Computed values

Formula & System & Functional & Remark & Bond dissociation energy D_0 [eV] \\
\hline
the gas-phase dissociation GeH2(NMe2)2 → GeH2(NMe2) + NMe2 & - & ωB97M-V//ωB97X-D3(BJ) & not checked against measurements & 2.96 \\
vapor-phase elimination of atomic H from IrH2Cl to give IrHCl & - & B2GP-PLYP-D3(BJ)//ωB97X-D3(BJ) & not checked against measurements & 3.08 \\
vapor-phase elimination of atomic F from SiHFClI to give SiHClI & - & CCSD(T)//ωB97X-D3(BJ) & not checked against measurements & 6.51 \\
the gas-phase dissociation CHF2CHF2 → CHF2CHF + F & parent molecule: 1,1,2,2-tetrafluoroethane & B2GP-PLYP-D3(BJ)//ωB97X-D3(BJ) & not checked against measurements & 4.99 \\
the gas-phase dissociation GeHF3 → GeF3 + H & - & ωB97M-V//ωB97X-D3(BJ) & not checked against measurements & 3.57 \\
the gas-phase dissociation AuCl(N2) → AuCl + N2 & - & ωB97M-V//ωB97X-D3(BJ) & not checked against measurements & 1.10 \\
the gas-phase dissociation InClBr2 → InClBr + Br & - & CCSD(T)//ωB97X-D3(BJ) & not checked against measurements & 3.17 \\
gas-phase dissociation MoCpH → MoCp + H & - & ωB97M-V//ωB97X-D3(BJ) & not checked against measurements; a ground state's spin is unsure & 3.12 \\
gas-phase dissociation triazole → C2H2N3 (SMILES C1=NC=N[N]1) + H & parent molecule: 1,2,4-triazole & ωB97M-V//ωB97X-D3(BJ) & not checked against measurements & 4.63 \\
vapor-phase elimination of atomic Cl from MoOCl(NH2) to give MoO(NH2) & - & ωB97M-V//ωB97X-D3(BJ) & not checked against measurements; a ground state's spin is unsure & 4.45 \\
the gas-phase dissociation Ru(MeCp)(dmpd) → Ru(MeCp) + dmpd & dmpd: 2,4-dimethylpentadienyl & B2GP-PLYP-D3(BJ)//ωB97X-D3(BJ) & not checked against measurements; spin-contaminated & 5.69 \\
dissociation of gaseous Ni(C2H4)(CO)3 into Ni(CO)3 and C2H4 & - & ωB97M-V//ωB97X-D3(BJ) & not checked against measurements & 0.63 \\
the gas-phase dissociation TeOF4 → TeF4 + O & - & CCSD(T)//ωB97X-D3(BJ) & not checked against measurements & 1.96 \\
vapor-phase elimination of atomic Cl from TaFCl3 to give TaFCl2 & - & r²SCAN-D4//ωB97X-D3(BJ) & not checked against measurements; a ground state's spin is unsure & 4.39 \\
gas-phase dissociation CH2Ph → C7H6 (SMILES [CH]c1ccccc1) + H & parent molecule: benzyl radical & ωB97M-V//ωB97X-D3(BJ) & not checked against measurements; a ground state's spin is unsure & 4.72 \\
the gas-phase dissociation InEt2(hmds) → InEt2 + hmds & hmds: bis(trimethylsilyl)amido & B2GP-PLYP-D3(BJ)//ωB97X-D3(BJ) & not checked against measurements & 3.82 \\
the gas-phase dissociation CoH2F → CoH2 + F & - & ωB97M-V//ωB97X-D3(BJ) & not checked against measurements; a ground state's spin is unsure; a species has a lower, rearranged form & 3.26 \\
gas-phase dissociation Si(OH)3(OMe) → Si(OH)2(OMe) + OH & - & r²SCAN-D4//ωB97X-D3(BJ) & not checked against measurements & 5.61 \\
gas-phase dissociation GaHMe2 → GaMe2 + H & - & r²SCAN-D4//ωB97X-D3(BJ) & not checked against measurements & 3.31 \\
gas-phase dissociation SiH(OMe)3 → SiH(OMe)2 + OCH3 & - & B2GP-PLYP-D3(BJ)//ωB97X-D3(BJ) & not checked against measurements & 5.19 \\
the gas-phase dissociation ZnHF → ZnF + H & - & CCSD(T)//ωB97X-D3(BJ) & not checked against measurements & 3.48 \\
gas-phase dissociation ZrCl2(NMe2)2 → ZrCl2(NMe2) + NMe2 & - & B2GP-PLYP-D3(BJ)//ωB97X-D3(BJ) & not checked against measurements & 3.93 \\
gas-phase dissociation InMe2(OMe) → InMe(OMe) + CH3 & - & r²SCAN-D4//ωB97X-D3(BJ) & not checked against measurements & 2.33 \\
vapor-phase elimination of atomic H from CHF2CHF2 to give CHF2CF2 & parent molecule: 1,1,2,2-tetrafluoroethane & PBE0-D3(BJ)//ωB97X-D3(BJ) & not checked against measurements & 4.18 \\
gas-phase dissociation Si(NMe2)2(OH) → Si(NMe2)(OH) + NMe2 & - & r²SCAN-D4//ωB97X-D3(BJ) & not checked against measurements & 1.90 \\
gas-phase dissociation Y(OMe) → Y + OCH3 & - & PBE0-D3(BJ)//ωB97X-D3(BJ) & not checked against measurements; an atom's spin-orbit lowering may be too small & 4.93 \\
gas-phase dissociation Mo(EtCp)(CO)(NO) → Mo(EtCp)(NO) + CO & - & ωB97M-V//ωB97X-D3(BJ) & not checked against measurements; the double hybrid and the other functionals disagree; a ground state's spin is unsure & 1.92 \\
the gas-phase dissociation GaMe3(NMe3) → GaMe2(NMe3) + CH3 & - & r²SCAN-D4//ωB97X-D3(BJ) & not checked against measurements & 3.07 \\
gas-phase dissociation GaCl2(NHtBu) → GaCl2 + NHtBu & - & B2GP-PLYP-D3(BJ)//ωB97X-D3(BJ) & not checked against measurements & 3.54 \\
gas-phase dissociation In(dmp) → In + dmp & dmp: 3-dimethylaminopropyl & ωB97M-V//ωB97X-D3(BJ) & not checked against measurements & 2.46 \\
the gas-phase dissociation SiFClBr → SiFCl + Br & - & CCSD(T)//ωB97X-D3(BJ) & not checked against measurements & 1.97 \\
gas-phase dissociation SnMe3(CH2Ph) → SnMe2(CH2Ph) + CH3 & - & r²SCAN-D4//ωB97X-D3(BJ) & not checked against measurements & 2.62 \\